According to r2SCAN+rVV10, tetragonal CdIn2SnAs4 (I-4) has a B0 of 59 GPa.

According to r2SCAN, cubic CrBe3 (Pm-3m) has a B0 of 167 GPa.

According to r2SCAN+U, monoclinic Fe2MoO6 (C2) has a B0 of 33 GPa.

According to r2SCAN+U+rVV10, monoclinic HfMoCl8 (P2) has a B0 of 14 GPa.